Calculated properties

1. Si dangling bond bonded to three C atoms near the interface between nitrided SiO₂ and the polar faces of 4H-SiC, 0.7 Å into the 4H-SiC from interface 1, the Si face, (0001), of 4H-SiC against nitrided SiO2, total charge 0, reaction: Si• + H2 → Si-H + H: HISS (remark: one path at one site in one model; the end is hardly a minimum; the same calculation in HSE06 missed its lab check) energy change from the isolated neutral dangling bond and gaseous H₂ to the final state 0.75 eV